Computed values

We ran r2SCAN+rVV10 on a free-standing (110) film of 4 cation layers cut from non-polar orthorhombic (Pbcn) HfO2 (indexed on a 4.9 × 5.7 × 5.2 Å cell, with 2 H2O taken up on each face per 39 Å² cell) (remark: not checked against measurements) and found that its interlayer separation Δz between cation planes 1 and 2 (plane 1 at the surface, two-face average) is 3.718 Å and its interlayer separation Δz between cation planes 2 and 3 (plane 1 at the surface, two-face average) is 3.720 Å.
We ran r2SCAN+rVV10 on an isolated slab with 8 metal-atom layers built from bulk ferroelectric Pca21 Hf₀.₅Zr₀.₅O₂ in the (001) orientation (polar along c, alternating Hf/Zr cation planes, 26 Å² surface cell with 2 H₂O added per face, faces named after the polarization direction as cut) (remark: not checked against measurements; the film left that phase as it relaxed, and what it became depends on the search) and found that its cation-plane spacing d(1–2), numbered inwards from the face at the positive end of the polarisation is 2.770 Å, its cation-plane spacing d(2–3), numbered inwards from the face at the positive end of the polarisation is 2.344 Å, its cation-plane spacing d(3–4), numbered inwards from the face at the positive end of the polarisation is 2.819 Å, its cation-plane spacing d(4–5), numbered inwards from the face at the positive end of the polarisation is 2.325 Å, its cation-plane spacing d(5–6), numbered inwards from the face at the positive end of the polarisation is 2.819 Å and its cation-plane spacing d(6–7), numbered inwards from the face at the positive end of the polarisation is 2.343 Å.
When a T-phase (P42/nmc) ZrO₂ (001) film with 6 layers of metal ions and vacuum on both sides (indexed with a = 3.6 Å, b = 3.6 Å, c = 5.2 Å, clean slab biaxially strained by -3%) is calculated with r2SCAN+rVV10 (remark: not checked against measurements), the interlayer separation Δz between cation planes 1 and 2 (plane 1 at the surface, two-face average) is 2.694 Å, the interlayer separation Δz between cation planes 2 and 3 (plane 1 at the surface, two-face average) is 2.666 Å and the interlayer separation Δz between cation planes 3 and 4 (plane 1 at the surface, two-face average) is 2.658 Å.